We ran r2SCAN+rVV10//rev-vdW-DF2 on Al(CH3) on Al(CH3)-precovered (5.9 nm⁻²) Al/Rh-terminated RhAl(110) (1.01 nm² cell) (remark: the same calculation in rev-vdW-DF2 missed its lab check on clean surfaces) and found that its E_form (ref. Al(s), CH4(g), H2(g)) is -0.16 eV and its shift in adsorption energy vs. the clean surface (positive if weaker) is 0.86 eV.